Computed values

r2SCAN meta-GGA predicts that Nb grain-boundary diffusion in fcc Ir along the Σ5 (210)[001] symmetric tilt boundary (remark: this method missed its lab check; may depend on the cell's width) has a total activation energy for diffusion along [1-20] of 3.09 eV, an activation energy in the easiest direction minus the bulk value of -1.38 eV and a Qgb,min − Q_bulk + E_seg of -1.58 eV.